First-principles data

aqueous Si-Si bond cleavage of SiHF-Si by F⁻ plus NH4⁺, ten-atom silicon cage capped with H, edge site, as on the (100) face (cluster model), 3 further explicit waters, etchant at 1 mol/L, its parts already together, associative path; ωB97M-V/SMD//B3LYP-D4 (remark: this method missed its lab check); electronic energy ΔE of the product complex referenced to the free reactants -144.4 kJ mol⁻¹